First-principles data

| compound | space group | functional | result |
|---|---|---|---|
| Sr4Se3 | R-3m | r²SCAN+rVV10 | electrons per atom (filled shells, Se 4p) 5.4; band centre from the Fermi level (filled shells, Se 4p) -3.94 eV |
| Ba2GeS4 | P2_1/m | r²SCAN+rVV10 | electrons per atom (filled shells, Ba 5p) 6.0; band centre from the valence band top (filled shells, Ba 5p) -11.99 eV; electrons per atom (filled shells, Ge 4s) 1.2; band centre from the valence band top (filled shells, Ge 4s) -9.92 eV; electrons per atom (filled shells, Ge 4p) 2.3; electrons per atom (filled shells, S 3p) 5.0 |
| V4AgS8 | Pm | r²SCAN+rVV10 | electrons per atom (filled shells, Ag 4d) 9.8; band centre from the Fermi level (filled shells, Ag 4d) -4.05 eV; electrons per atom (filled shells, V 3d) 3.8; band centre from the Fermi level (filled shells, V 3d) -2.57 eV; electrons per atom (filled shells, S 3p) 4.5; band centre from the Fermi level (filled shells, S 3p) -3.55 eV |
| InNb12Sb3 | Pmmm | r2SCAN meta-GGA | electrons per atom (filled shells, Sb 5s) 1.3; band centre from the Fermi level (filled shells, Sb 5s) -10.55 eV; electrons per atom (filled shells, Sb 5p) 3.3; band centre from the Fermi level (filled shells, Sb 5p) -4.13 eV |
| CrInSbO6 | P4_2nm | r²SCAN+U | electrons per atom (filled shells, In 5s) 0.5; band centre from the valence band top (filled shells, In 5s) -5.46 eV; electrons per atom (filled shells, In 5p) 0.7; band centre from the valence band top (filled shells, In 5p) -3.85 eV; electrons per atom (filled shells, Cr 3d) 3.9; band centre from the valence band top (filled shells, Cr 3d) -3.04 eV |
| AgPdSb6 | C2/m | r²SCAN+rVV10 | electrons per atom (filled shells, Sb 5p) 3.3; band centre from the Fermi level (filled shells, Sb 5p) -3.24 eV |
| MnGaTeO6 | C2/c | r²SCAN+U | electrons per atom (filled shells, Mn 3d) 4.8; band centre from the valence band top (filled shells, Mn 3d) -3.66 eV; electrons per atom (filled shells, Ga 4s) 0.5; band centre from the valence band top (filled shells, Ga 4s) -6.39 eV; electrons per atom (filled shells, Ga 4p) 0.7; band centre from the valence band top (filled shells, Ga 4p) -4.40 eV |
| SnZnLa2O6 | R-3 | r2SCAN meta-GGA | electrons per atom (filled shells, Sn 5s) 0.6; band centre from the valence band top (filled shells, Sn 5s) -6.44 eV; electrons per atom (filled shells, Sn 5p) 0.8; band centre from the valence band top (filled shells, Sn 5p) -3.82 eV; electrons per atom (filled shells, O 2p) 5.0; band centre from the valence band top (filled shells, O 2p) -2.12 eV |
| C14H19NO | C2 | r²SCAN+rVV10 | electrons per atom (filled shells, C 2p) 2.9; band centre from the valence band top (filled shells, C 2p) -4.40 eV; electrons per atom (filled shells, H 1s) 0.7; band centre from the valence band top (filled shells, H 1s) -5.16 eV; electrons per atom (filled shells, O 2p) 4.7; band centre from the valence band top (filled shells, O 2p) -2.50 eV |
| SnPt4Ba2Sb3 | P-4m2 | r2SCAN meta-GGA | electrons per atom (filled shells, Sn 5p) 2.9; band centre from the Fermi level (filled shells, Sn 5p) -3.24 eV; electrons per atom (filled shells, Sb 5s) 1.7; band centre from the Fermi level (filled shells, Sb 5s) -9.89 eV; electrons per atom (filled shells, Sb 5p) 3.6; band centre from the Fermi level (filled shells, Sb 5p) -3.71 eV |
| double perovskite WCdBa2O6 | - | r2SCAN meta-GGA | electrons per atom (filled shells, Ba 5p) 5.9; band centre from the valence band top (filled shells, Ba 5p) -10.79 eV; electrons per atom (filled shells, Cd 4d) 9.9; band centre from the valence band top (filled shells, Cd 4d) -6.23 eV; electrons per atom (filled shells, W 5d) 3.1; band centre from the valence band top (filled shells, W 5d) -3.95 eV |
| In2CuNaSe4 | I-4 | r²SCAN+rVV10 | electrons per atom (filled shells, Cu 3d) 9.8; band centre from the valence band top (filled shells, Cu 3d) -1.30 eV; electrons per atom (filled shells, In 5s) 1.0; band centre from the valence band top (filled shells, In 5s) -6.33 eV; electrons per atom (filled shells, In 5p) 1.6; electrons per atom (filled shells, Se 4p) 4.7 |
| CuNaKF6 | P312 | r2SCAN meta-GGA | electrons per atom (filled shells, K 3p) 6.0; band centre from the valence band top (filled shells, K 3p) -9.69 eV; electrons per atom (filled shells, Cu 3d) 8.5; band centre from the valence band top (filled shells, Cu 3d) -4.29 eV; electrons per atom (filled shells, F 2p) 5.6; band centre from the valence band top (filled shells, F 2p) -1.98 eV |
| CoVTa | Amm2 | r2SCAN meta-GGA | electrons per atom (filled shells, Ta 5d) 4.1; band centre from the Fermi level (filled shells, Ta 5d) -2.33 eV; electrons per atom (filled shells, V 3d) 4.0; band centre from the Fermi level (filled shells, V 3d) -1.98 eV; electrons per atom (filled shells, Co 3d) 7.8; band centre from the Fermi level (filled shells, Co 3d) -2.43 eV |
| C19H14Cl2N2O | P-1 | r²SCAN+rVV10 | electrons per atom (filled shells, N 2p) 3.8; band centre from the valence band top (filled shells, N 2p) -5.38 eV; electrons per atom (filled shells, Cl 3p) 5.1; band centre from the valence band top (filled shells, Cl 3p) -3.91 eV |
| ScMnRhPd | F-43m | r2SCAN meta-GGA | electrons per atom (filled shells, Sc 3d) 1.8; band centre from the Fermi level (filled shells, Sc 3d) -2.90 eV; electrons per atom (filled shells, Mn 3d) 5.4; band centre from the Fermi level (filled shells, Mn 3d) -3.32 eV; electrons per atom (filled shells, Rh 4d) 8.5; band centre from the Fermi level (filled shells, Rh 4d) -2.70 eV |
| Cs3Ce2PaSe6 | C2/m | r²SCAN+rVV10 | electrons per atom (filled shells, Cs 5p) 6.0; band centre from the Fermi level (filled shells, Cs 5p) -10.38 eV; electrons per atom (filled shells, Ce 5d) 1.7; electrons per atom (filled shells, Ce 4f) 1.3; band centre from the Fermi level (filled shells, Ce 4f) -0.81 eV; electrons per atom (filled shells, Pa 6d) 2.3 |
| NiFe | C2/m | r2SCAN meta-GGA | electrons per atom (filled shells, Fe 3d) 6.7; band centre from the Fermi level (filled shells, Fe 3d) -3.06 eV; electrons per atom (filled shells, Ni 3d) 8.8; band centre from the Fermi level (filled shells, Ni 3d) -2.39 eV |
| TlAgO5Se | C2/c | r2SCAN meta-GGA | electrons per atom (filled shells, Se 4p) 1.4; band centre from the valence band top (filled shells, Se 4p) -6.31 eV; electrons per atom (filled shells, O 2p) 4.9; band centre from the valence band top (filled shells, O 2p) -3.23 eV |
| LaPSe4 | P2_1/m | r²SCAN+rVV10 | electrons per atom (filled shells, La 5d) 1.7; electrons per atom (filled shells, La 4f) 0.2; band centre from the valence band top (filled shells, La 4f) -1.16 eV; electrons per atom (filled shells, P 3p) 3.0; electrons per atom (filled shells, Se 4p) 4.4; band centre from the valence band top (filled shells, Se 4p) -2.13 eV |
| PtBi6PbI12 | R-3 | r²SCAN+rVV10 | electrons per atom (filled shells, Pb 6s) 2.0; band centre from the valence band top (filled shells, Pb 6s) -7.98 eV; electrons per atom (filled shells, Pb 6p) 1.6; electrons per atom (filled shells, Bi 6s) 2.0; band centre from the valence band top (filled shells, Bi 6s) -10.86 eV; electrons per atom (filled shells, Bi 6p) 2.6 |
| Sn6CoYb3 | Cmcm | r2SCAN meta-GGA | electrons per atom (filled shells, Yb 5d) 2.0; band centre from the Fermi level (filled shells, Yb 5d) -3.40 eV; electrons per atom (filled shells, Yb 4f) 13.7; band centre from the Fermi level (filled shells, Yb 4f) -0.34 eV; electrons per atom (filled shells, Co 3d) 8.0; band centre from the Fermi level (filled shells, Co 3d) -1.63 eV |
| Bi2Ag5Br12 | P-1 | r²SCAN+rVV10 | electrons per atom (filled shells, Ag 4d) 9.9; band centre from the Fermi level (filled shells, Ag 4d) -2.64 eV; electrons per atom (filled shells, Bi 6s) 2.0; band centre from the Fermi level (filled shells, Bi 6s) -10.41 eV; electrons per atom (filled shells, Bi 6p) 2.0; electrons per atom (filled shells, Br 4p) 5.4 |
| ScVO2(SeO3)2 | P21/c | r2SCAN meta-GGA | electrons per atom (filled shells, O 2p) 4.8; band centre from the valence band top (filled shells, O 2p) -2.65 eV |
| Al3Co2La | Cmcm | r2SCAN meta-GGA | electrons per atom (filled shells, La 5d) 2.4; band centre from the Fermi level (filled shells, La 5d) -2.21 eV; electrons per atom (filled shells, La 4f) 0.2; band centre from the Fermi level (filled shells, La 4f) -1.59 eV; electrons per atom (filled shells, Co 3d) 7.9; band centre from the Fermi level (filled shells, Co 3d) -2.30 eV |
| NbCuGa | P21/m | r2SCAN meta-GGA | electrons per atom (filled shells, Nb 4d) 4.3; band centre from the Fermi level (filled shells, Nb 4d) -2.01 eV; electrons per atom (filled shells, Cu 3d) 9.7; band centre from the Fermi level (filled shells, Cu 3d) -3.28 eV; electrons per atom (filled shells, Ga 4s) 1.1; band centre from the Fermi level (filled shells, Ga 4s) -7.10 eV |
| W3Rh5 | Cmmm | r2SCAN meta-GGA | electrons per atom (filled shells, W 5d) 4.8; band centre from the Fermi level (filled shells, W 5d) -3.29 eV; electrons per atom (filled shells, Rh 4d) 8.2; band centre from the Fermi level (filled shells, Rh 4d) -3.40 eV |
| Ir2Ag3LiO6 | C2/m | r2SCAN meta-GGA | electrons per atom (filled shells, Ag 4d) 9.7; band centre from the Fermi level (filled shells, Ag 4d) -4.04 eV; electrons per atom (filled shells, Ir 5d) 6.7; band centre from the Fermi level (filled shells, Ir 5d) -3.49 eV; electrons per atom (filled shells, O 2p) 4.9; band centre from the Fermi level (filled shells, O 2p) -4.96 eV |
| Ga4AuPd3Sr2 | P-4m2 | r2SCAN meta-GGA | electrons per atom (filled shells, Ga 4p) 2.3; band centre from the Fermi level (filled shells, Ga 4p) -2.74 eV |
| ZnKSbSe3 | P2_1/m | r²SCAN+rVV10 | electrons per atom (filled shells, Sb 5p) 2.4; electrons per atom (filled shells, Se 4p) 4.9; band centre from the valence band top (filled shells, Se 4p) -2.16 eV |
| CsRb2Cd2Cl7 | I4/mmm | r²SCAN+rVV10 | electrons per atom (filled shells, Cl 3p) 5.7; band centre from the valence band top (filled shells, Cl 3p) -1.14 eV |
| ordered MgPdIn0.5Ga0.5 | Pmc2_1 | r2SCAN meta-GGA | electrons per atom (filled shells, Ga 4s) 1.3; band centre from the Fermi level (filled shells, Ga 4s) -6.42 eV; electrons per atom (filled shells, Ga 4p) 2.6; band centre from the Fermi level (filled shells, Ga 4p) -3.19 eV |